Computed values

- CoP3O9 (P-1): r2SCAN+U hole mass 21° off the ab-plane normal 6.0 m₀, hole mass mh at 9 degrees from [110] 12 m₀, hole mass mh at 20 degrees from [1−10] 20 m₀